[HSE06] Ge3SiC (C2/m): electronic density of states near the Fermi level (within about 0.4 eV) = 0.033 states/eV per atom
[r2SCAN] Ga5N2P2Sb (Cm), neutral Ga monovacancy (site 3 of 5), 30 atoms/cell: electronic density of states near the Fermi level (within about 0.4 eV) = 0.167 states/eV per atom
[HISS] Hf2CoNiSi2 (R3m): electronic density of states near the Fermi level (within about 0.4 eV) = 0.206 states/eV per atom, spin polarization near the Fermi level = -92.17 %, largest single-site spin moment (m_max) = 1.494 μ_B
[HISS] SnGe4 (C2/m), Al on the Sn site, 1 out of 6: electronic density of states near the Fermi level (within about 0.4 eV) = 0.051 states/eV per atom
[r2SCAN+SOC] Y6BS5 (C2/m): electronic density of states near the Fermi level (within about 0.4 eV) = 0.314 states/eV per atom
[HSE06] ZrRhSn (P-62c), Ir substituting for Rh (9-fold site), 1 in 12: electronic density of states near the Fermi level (within about 0.4 eV) = 0.269 states/eV per atom
[r2SCAN+SOC] Ag4Cu3 (R-3m), neutral Ag-on-Cu antisite (next to 12 Cu), 28 atoms/cell: electronic density of states near the Fermi level (within about 0.4 eV) = 0.262 states/eV per atom
[PBEsol] Cr2AlB2 MAB phase: electronic density of states near the Fermi level (within about 0.4 eV) = 0.556 states/eV per atom
[LDA] Sc4Pd2NiZn (R-3m), Cd substituting for Zn, 1 in 4: electronic density of states near the Fermi level (within about 0.4 eV) = 0.783 states/eV per atom
[LDA] Zr2NiPdBi2 (Pmm2): electronic density of states near the Fermi level (within about 0.4 eV) = 0.731 states/eV per atom
[LAK] spinel Mg2VO4: electronic density of states near the Fermi level (within about 0.4 eV) = 0.364 states/eV per atom, spin polarization near the Fermi level = 100 %, largest single-site spin moment (m_max) = 1.023 μ_B
[vdW-DF-C09] Sc2Mn3Al (R-3m): electronic density of states near the Fermi level (within about 0.4 eV) = 1.008 states/eV per atom